Relaxed structures from a DFT study of Au on Si's site at the 90° Shockley partial in Si (Fd-3m)

They can include metastable forms and reference structures, such as a clean host or a free molecule. Learned potentials proposed many of the starting structures, and made any amorphous part.

The defect in the dipole's cell (AuSi575, charge +1), relaxed in r2SCAN:
576
Lattice="18.8433 -18.9121 -0.0004 21.0148 18.9121 -0.0003 0 0 15.3992" pbc="T T T"
Si 16.449 -12.992 0.047
Si 23.081 -12.992 0.043
Si 18.666 -12.205 0.038
Si 25.254 -12.158 0.036
Si 11.929 -9.847 0.032
Si 14.168 -9.048 -0.001
Si 7.478 -6.654 0.05
Si 9.708 -5.787 0.045
Si 26.257 9.059 0.001
Si 28.497 9.859 0.032
Si 15.156 12.204 0.006
Si 21.757 12.211 0.034
Si 17.339 13.007 0.03
Si 23.972 12.999 0.045
Si 21.005 -16.152 0.099
Si 16.547 -15.353 0.088
Si 9.698 -3.37 0.066
Si 31.764 -2.856 0.114
Si 5.069 -2.747 0.105
Si 35.345 2.757 0.102
Si 8.649 2.899 0.126
Si 30.706 3.391 0.091
Si 4.339 3.568 0.1
Si 30.712 5.807 0.054
Si 32.945 6.664 0.053
Si 17.234 15.36 0.088
Si 23.872 15.358 0.087
Si 19.413 16.163 0.087
Si 37.896 -0.399 0.158
Si 2.48 0.403 0.188
Si 35.608 0.393 0.208
Si 4.739 -0.392 0.257
Si 9.094 0.621 0.53
Si 31.285 -0.597 0.616
Si 11.364 0.63 1.421
Si 29.028 -0.617 1.504
Si 15.749 -0.393 1.688
Si 24.656 0.411 1.729
Si 26.363 -5.931 1.849
Si 26.42 -3.595 1.817
Si 13.151 -3.471 1.822
Si 19.898 -3.54 1.829
Si 28.631 -2.907 1.803
Si 15.451 -2.739 1.817
Si 22.132 -2.735 1.823
Si 22.403 -0.385 1.77
Si 18.012 0.397 1.752
Si 18.289 2.747 1.812
Si 24.965 2.756 1.834
Si 11.778 2.913 1.781
Si 13.993 3.599 1.798
Si 20.525 3.55 1.827
Si 14.054 5.939 1.837
Si 15.293 -9.837 1.929
Si 21.943 -9.846 1.917
Si 28.52 -9.799 1.864
Si 17.525 -9.054 1.917
Si 24.139 -9.041 1.907
Si 30.74 -6.792 1.862
Si 17.558 -6.691 1.875
Si 24.158 -6.698 1.869
Si 13.086 -5.852 1.878
Si 19.79 -5.9 1.867
Si 27.261 3.498 1.851
Si 20.634 5.909 1.864
Si 27.333 5.875 1.892
Si 16.258 6.713 1.854
Si 22.866 6.701 1.877
Si 9.686 6.798 1.858
Si 16.279 9.061 1.888
Si 22.901 9.063 1.915
Si 11.904 9.805 1.864
Si 25.132 9.849 1.93
Si 18.478 9.855 1.908
Si 18.441 12.21 1.949
Si 17.688 -16.144 2.018
Si 19.887 -15.351 2.015
Si 13.089 -13.014 1.982
Si 19.782 -12.995 1.969
Si 15.316 -12.208 1.967
Si 21.98 -12.201 1.961
Si 10.815 -9.023 1.959
Si 10.829 -6.618 1.959
Si 32.914 -5.973 1.95
Si 6.322 -5.886 1.98
Si 32.855 -3.641 2.014
Si 6.248 -3.514 2.017
Si 34.985 -2.756 2.026
Si 8.469 -2.648 2.026
Si 31.954 2.667 2.042
Si 5.438 2.769 2.034
Si 34.176 3.526 2.019
Si 7.567 3.661 2.038
Si 7.507 5.992 1.966
Si 29.592 6.637 1.968
Si 29.609 9.04 1.962
Si 25.11 12.219 1.964
Si 20.639 13.004 1.961
Si 20.532 15.36 2.005
Si 22.73 16.153 2.016
Si 1.392 -0.402 2.093
Si 38.986 0.406 2.08
Si 34.609 -0.41 2.195
Si 5.809 0.423 2.204
Si 8.089 -0.31 2.388
Si 32.34 0.337 2.43
Si 12.379 -0.302 3.417
Si 28.031 0.322 3.479
Si 25.743 -0.395 3.621
Si 14.675 0.408 3.59
Si 29.647 -3.752 3.742
Si 16.552 -3.536 3.75
Si 25.418 -2.74 3.732
Si 12.027 -2.644 3.739
Si 19.082 -0.396 3.69
Si 21.334 0.412 3.7
Si 15 2.753 3.716
Si 17.222 3.543 3.74
Si 10.774 3.758 3.732
Si 18.637 -9.84 3.847
Si 25.223 -9.826 3.836
Si 27.42 -9.052 3.791
Si 14.169 -9.046 3.849
Si 20.852 -9.048 3.837
Si 14.199 -6.665 3.808
Si 20.882 -6.689 3.797
Si 27.423 -6.733 3.775
Si 29.642 -6.056 3.773
Si 16.453 -5.9 3.795
Si 23.096 -5.887 3.789
Si 23.198 -3.53 3.751
Si 18.812 -2.748 3.75
Si 28.394 2.665 3.76
Si 21.607 2.763 3.753
Si 23.867 3.554 3.763
Si 17.325 5.902 3.776
Si 23.97 5.915 3.801
Si 10.78 6.062 3.771
Si 12.999 6.738 3.769
Si 19.542 6.698 3.792
Si 26.222 6.685 3.819
Si 13.004 9.057 3.788
Si 19.574 9.056 3.828
Si 15.2 9.834 3.823
Si 21.789 9.85 3.843
Si 21.006 -16.152 3.946
Si 16.556 -15.347 3.937
Si 16.456 -12.987 3.896
Si 23.081 -12.992 3.892
Si 18.671 -12.201 3.888
Si 25.254 -12.159 3.885
Si 11.93 -9.846 3.883
Si 7.477 -6.653 3.902
Si 9.707 -5.786 3.897
Si 9.698 -3.369 3.916
Si 30.725 3.388 3.93
Si 4.339 3.568 3.948
Si 30.717 5.802 3.902
Si 32.949 6.667 3.902
Si 26.255 9.064 3.854
Si 28.495 9.86 3.887
Si 15.174 12.167 3.864
Si 21.758 12.21 3.879
Si 17.346 12.999 3.881
Si 23.972 12.999 3.893
Si 17.25 15.352 3.934
Si 23.874 15.358 3.933
Si 19.425 16.161 3.94
Si 31.773 -2.883 3.953
Si 5.069 -2.747 3.952
Si 37.951 -0.394 4.027
Si 2.478 0.403 4.022
Si 35.359 2.76 3.952
Si 8.647 2.897 3.976
Si 4.737 -0.392 4.098
Si 35.698 0.405 4.083
Si 31.329 -0.612 4.392
Si 9.091 0.619 4.381
Si 29.069 -0.616 5.314
Si 11.362 0.629 5.271
Si 15.75 -0.392 5.543
Si 28.645 -2.9 5.64
Si 22.418 -0.384 5.616
Si 18.014 0.399 5.611
Si 24.678 0.409 5.569
Si 11.777 2.911 5.632
Si 28.52 -9.8 5.713
Si 30.74 -6.791 5.705
Si 17.56 -6.689 5.725
Si 24.163 -6.693 5.717
Si 13.086 -5.853 5.729
Si 19.792 -5.898 5.718
Si 26.368 -5.925 5.694
Si 26.43 -3.587 5.66
Si 13.151 -3.471 5.673
Si 19.899 -3.538 5.679
Si 15.451 -2.739 5.669
Si 22.134 -2.733 5.671
Si 18.287 2.75 5.665
Si 24.974 2.755 5.679
Si 27.272 3.491 5.689
Si 13.992 3.597 5.65
Si 20.524 3.552 5.683
Si 14.054 5.937 5.69
Si 20.632 5.911 5.717
Si 27.338 5.869 5.737
Si 16.261 6.703 5.709
Si 22.865 6.702 5.731
Si 9.685 6.797 5.707
Si 16.286 9.047 5.743
Si 11.903 9.806 5.71
Si 13.093 -13.015 5.83
Si 19.787 -12.992 5.819
Si 15.32 -12.207 5.815
Si 21.984 -12.197 5.811
Si 15.295 -9.836 5.778
Si 21.946 -9.843 5.767
Si 17.526 -9.053 5.767
Si 10.815 -9.024 5.809
Si 24.142 -9.037 5.756
Si 10.829 -6.619 5.81
Si 32.922 -5.991 5.793
Si 6.319 -5.883 5.83
Si 32.87 -3.662 5.848
Si 7.506 5.991 5.816
Si 29.597 6.629 5.817
Si 29.611 9.035 5.813
Si 22.899 9.065 5.767
Si 18.483 9.848 5.758
Si 25.13 9.851 5.782
Si 18.452 12.201 5.795
Si 25.107 12.221 5.816
Si 20.647 12.999 5.81
Si 17.7 -16.141 5.867
Si 19.895 -15.347 5.865
Si 6.245 -3.511 5.867
Si 34.997 -2.765 5.866
Si 8.466 -2.647 5.877
Si 1.427 -0.4 5.947
Si 39.043 0.414 5.933
Si 31.964 2.658 5.882
Si 5.435 2.768 5.884
Si 34.184 3.526 5.865
Si 7.565 3.66 5.888
Si 20.546 15.354 5.852
Si 22.741 16.152 5.866
Si 34.639 -0.416 6.026
Si 5.799 0.421 6.053
Si 8.082 -0.31 6.238
Si 32.366 0.321 6.218
Si 12.376 -0.302 7.267
Si 28.063 0.323 7.308
Si 14.67 0.408 7.441
Si 19.098 -0.396 7.544
Si 25.77 -0.394 7.462
Si 27.422 -9.049 7.639
Si 20.886 -6.687 7.647
Si 27.425 -6.73 7.621
Si 29.643 -6.053 7.616
Si 16.454 -5.9 7.645
Si 23.1 -5.884 7.637
Si 29.654 -3.749 7.581
Si 16.555 -3.536 7.601
Si 23.203 -3.527 7.597
Si 18.817 -2.747 7.601
Si 25.423 -2.734 7.574
Si 12.026 -2.644 7.589
Si 21.361 0.408 7.556
Si 28.403 2.664 7.602
Si 14.999 2.752 7.568
Si 21.616 2.761 7.604
Si 17.221 3.543 7.593
Si 23.878 3.547 7.614
Si 10.773 3.759 7.582
Si 17.326 5.901 7.632
Si 10.779 6.065 7.621
Si 12.998 6.743 7.62
Si 19.541 6.7 7.646
Si 13.002 9.066 7.639
Si 16.46 -12.987 7.745
Si 23.082 -12.991 7.743
Si 18.674 -12.199 7.738
Si 25.255 -12.158 7.735
Si 11.931 -9.849 7.733
Si 18.64 -9.839 7.696
Si 25.225 -9.824 7.685
Si 14.169 -9.048 7.699
Si 20.854 -9.046 7.687
Si 14.199 -6.666 7.658
Si 9.707 -5.785 7.746
Si 23.974 5.911 7.651
Si 26.227 6.678 7.668
Si 32.95 6.662 7.749
Si 19.574 9.058 7.682
Si 26.257 9.059 7.703
Si 15.203 9.828 7.674
Si 21.789 9.851 7.696
Si 28.494 9.863 7.733
Si 15.182 12.162 7.708
Si 21.758 12.211 7.734
Si 17.357 12.989 7.724
Si 23.972 13 7.746
Si 21.006 -16.151 7.8
Si 16.564 -15.345 7.786
Si 7.476 -6.651 7.75
Si 9.697 -3.369 7.766
Si 31.788 -2.902 7.773
Si 5.069 -2.746 7.806
Si 35.371 2.756 7.794
Si 8.646 2.899 7.826
Si 30.736 3.366 7.779
Si 4.339 3.568 7.8
Si 30.723 5.79 7.753
Si 17.267 15.338 7.767
Si 23.873 15.36 7.788
Si 19.438 16.157 7.783
Si 37.988 -0.396 7.859
Si 2.479 0.404 7.889
Si 35.752 0.407 7.893
Si 4.737 -0.391 7.959
Si 31.377 -0.624 8.183
Si 9.088 0.62 8.23
Si 29.124 -0.606 9.142
Si 11.36 0.63 9.121
Si 15.749 -0.393 9.39
Si 24.735 0.399 9.435
Si 26.372 -5.918 9.54
Si 26.434 -3.579 9.502
Si 13.15 -3.471 9.522
Si 19.906 -3.539 9.529
Si 28.645 -2.879 9.47
Si 15.451 -2.739 9.518
Si 22.145 -2.734 9.523
Si 22.453 -0.387 9.477
Si 18.012 0.398 9.456
Si 18.289 2.748 9.515
Si 24.987 2.749 9.533
Si 11.776 2.913 9.482
Si 27.286 3.48 9.542
Si 13.991 3.599 9.5
Si 20.526 3.551 9.53
Si 14.054 5.939 9.54
Si 15.29 -9.845 9.627
Si 21.947 -9.843 9.617
Si 28.521 -9.792 9.562
Si 17.523 -9.059 9.616
Si 24.144 -9.035 9.606
Si 30.737 -6.771 9.556
Si 17.559 -6.692 9.575
Si 24.167 -6.691 9.566
Si 32.93 -6.002 9.639
Si 13.086 -5.853 9.578
Si 19.793 -5.9 9.567
Si 20.634 5.911 9.566
Si 27.343 5.863 9.588
Si 16.259 6.707 9.562
Si 22.867 6.701 9.579
Si 9.687 6.802 9.558
Si 16.283 9.054 9.6
Si 22.901 9.064 9.616
Si 11.903 9.818 9.563
Si 25.132 9.85 9.631
Si 18.481 9.853 9.612
Si 17.692 -16.145 9.722
Si 19.891 -15.35 9.718
Si 13.084 -13.034 9.677
Si 19.785 -12.994 9.67
Si 15.314 -12.221 9.664
Si 21.983 -12.197 9.662
Si 10.816 -9.024 9.657
Si 10.829 -6.618 9.659
Si 6.32 -5.884 9.681
Si 32.884 -3.665 9.674
Si 6.246 -3.512 9.719
Si 35.025 -2.784 9.698
Si 8.467 -2.647 9.728
Si 31.964 2.593 9.734
Si 5.439 2.77 9.735
Si 34.18 3.493 9.71
Si 7.568 3.663 9.739
Si 7.508 5.995 9.666
Si 29.597 6.636 9.657
Si 29.61 9.039 9.657
Si 18.446 12.207 9.653
Si 25.109 12.22 9.666
Si 20.644 13.002 9.665
Si 20.538 15.358 9.71
Si 22.734 16.153 9.721
Si 1.407 -0.399 9.81
Si 34.733 -0.432 9.827
Si 39.01 0.406 9.805
Si 5.805 0.423 9.907
Si 32.489 0.223 10.003
Si 8.086 -0.309 10.09
Si 12.376 -0.302 11.115
Si 28.195 0.302 11.208
Si 25.84 -0.413 11.337
Si 14.671 0.408 11.288
Si 29.644 -3.68 11.435
Si 16.555 -3.536 11.448
Si 23.211 -3.529 11.45
Si 18.817 -2.748 11.448
Si 25.442 -2.746 11.433
Si 12.026 -2.644 11.439
Si 19.093 -0.397 11.385
Si 21.352 0.409 11.391
Si 15 2.753 11.416
Si 17.222 3.542 11.442
Si 10.774 3.761 11.432
Si 18.635 -9.843 11.546
Si 25.231 -9.813 11.536
Si 14.171 -9.048 11.548
Si 20.852 -9.049 11.537
Si 27.433 -9.031 11.489
Si 14.201 -6.665 11.507
Si 20.885 -6.689 11.496
Si 27.434 -6.704 11.471
Si 29.658 -6.01 11.47
Si 16.454 -5.9 11.494
Si 23.102 -5.886 11.488
Si 28.422 2.665 11.462
Si 21.616 2.761 11.45
Si 23.877 3.548 11.458
Si 17.326 5.901 11.482
Si 23.975 5.911 11.499
Si 10.779 6.067 11.471
Si 12.998 6.745 11.469
Si 19.541 6.7 11.495
Si 26.228 6.678 11.514
Si 13.001 9.068 11.488
Si 19.574 9.059 11.533
Si 15.198 9.842 11.53
Si 21.789 9.851 11.545
Si 16.55 -15.357 11.64
Si 16.449 -12.995 11.597
Si 23.085 -12.986 11.593
Si 18.667 -12.205 11.588
Si 25.26 -12.149 11.585
Si 11.934 -9.846 11.58
Si 7.477 -6.653 11.6
Si 9.707 -5.786 11.596
Si 9.697 -3.369 11.616
Si 31.796 -2.865 11.553
Si 30.737 3.393 11.603
Si 4.343 3.572 11.65
Si 30.724 5.807 11.587
Si 32.952 6.666 11.595
Si 26.258 9.059 11.551
Si 28.496 9.859 11.582
Si 15.168 12.183 11.574
Si 21.757 12.211 11.584
Si 17.348 12.998 11.585
Si 23.972 13 11.596
Si 17.245 15.35 11.636
Si 23.872 15.359 11.639
Si 19.422 16.16 11.643
Si 21.008 -16.15 11.65
Si 5.069 -2.747 11.656
Si 37.935 -0.397 11.742
Si 2.479 0.404 11.74
Si 35.347 2.747 11.653
Si 8.648 2.9 11.676
Si 4.738 -0.391 11.808
Si 35.665 0.386 11.798
Au 31.229 -0.493 11.965
Si 9.091 0.621 12.08
Si 11.362 0.631 12.97
Si 29.066 -0.613 13.201
Si 15.749 -0.393 13.237
Si 22.433 -0.388 13.306
Si 18.013 0.397 13.302
Si 24.706 0.401 13.256
Si 11.778 2.913 13.331
Si 13.992 3.599 13.348
Si 28.519 -9.79 13.412
Si 30.728 -6.77 13.404
Si 17.557 -6.693 13.424
Si 24.161 -6.699 13.418
Si 13.086 -5.854 13.427
Si 19.791 -5.902 13.416
Si 26.366 -5.931 13.4
Si 26.427 -3.598 13.372
Si 13.151 -3.472 13.371
Si 19.903 -3.541 13.376
Si 28.636 -2.899 13.377
Si 15.451 -2.74 13.367
Si 22.141 -2.736 13.369
Si 18.289 2.747 13.363
Si 24.981 2.749 13.376
Si 27.279 3.487 13.387
Si 20.526 3.551 13.377
Si 14.054 5.94 13.388
Si 20.634 5.91 13.415
Si 27.34 5.866 13.435
Si 16.259 6.708 13.41
Si 22.867 6.701 13.427
Si 9.687 6.804 13.407
Si 16.282 9.056 13.449
Si 11.902 9.819 13.408
Si 13.075 -13.027 13.529
Si 19.782 -12.996 13.519
Si 15.308 -12.221 13.516
Si 21.981 -12.2 13.511
Si 15.288 -9.844 13.478
Si 21.943 -9.847 13.466
Si 17.521 -9.06 13.466
Si 10.816 -9.026 13.507
Si 24.14 -9.04 13.457
Si 10.829 -6.62 13.508
Si 6.321 -5.885 13.53
Si 32.893 -5.936 13.478
Si 32.823 -3.568 13.538
Si 7.508 5.996 13.516
Si 29.599 6.628 13.508
Si 29.612 9.034 13.507
Si 22.901 9.064 13.465
Si 25.132 9.849 13.479
Si 18.48 9.854 13.462
Si 18.444 12.209 13.505
Si 25.109 12.22 13.515
Si 20.643 13.002 13.514
Si 17.69 -16.145 13.572
Si 19.889 -15.351 13.566
Si 6.247 -3.512 13.568
Si 34.981 -2.756 13.565
Si 8.468 -2.647 13.577
Si 31.911 2.677 13.583
Si 5.439 2.771 13.585
Si 34.165 3.503 13.567
Si 7.568 3.664 13.588
Si 20.535 15.357 13.56
Si 22.732 16.152 13.57
Si 1.407 -0.401 13.658
Si 34.49 -0.431 13.7
Si 39.01 0.408 13.654
Si 5.806 0.423 13.757
Si 8.087 -0.309 13.939
Si 32.152 0.334 14.008
Si 12.378 -0.302 14.965
Si 27.989 0.338 15.078
Si 14.672 0.407 15.137
Si 19.091 -0.397 15.232
Si 25.718 -0.402 15.189
Si 21.35 0.409 15.237
Si 27.421 -9.049 15.342
Si 20.881 -6.692 15.346
Si 27.424 -6.73 15.328
Si 29.644 -6.055 15.332
Si 16.453 -5.901 15.344
Si 23.095 -5.89 15.338
Si 29.649 -3.753 15.309
Si 16.554 -3.536 15.298
Si 23.195 -3.534 15.301
Si 18.816 -2.749 15.297
Si 25.416 -2.748 15.286
Si 12.027 -2.645 15.288
Si 28.378 2.676 15.323
Si 15 2.752 15.265
Si 21.614 2.76 15.298
Si 17.222 3.542 15.29
Si 23.874 3.548 15.305
Si 10.775 3.761 15.281
Si 17.326 5.9 15.329
Si 23.974 5.911 15.347
Si 10.78 6.067 15.32
Si 12.999 6.746 15.316
Si 19.541 6.7 15.343
Si 13 9.069 15.335
Si 18.635 -9.844 15.396
Si 25.224 -9.825 15.387
Si 20.85 -9.051 15.386
Si 14.199 -6.666 15.357
Si 26.227 6.679 15.364
Si 19.574 9.058 15.381
Si 15.19 9.858 15.365
Si 21.789 9.851 15.394
